First-principles data

We ran LDA on Al2FeRh3 (space group #123) and found that its magnetic moment per atom is 0.66 μB per atom.